Calculated properties

According to r2SCAN, a Si vacancy with added H near the interface of SiO2 on Si(001) (model 3) (distance from interface 1 into the Si: 3.4 Å) (remark: one site in one model; one charge is only metastable; includes a wider rearrangement of the stack; the same calculation in HSE06 missed its lab check) has a transition level above valence band of Si (-1/-2) of 1.21 eV.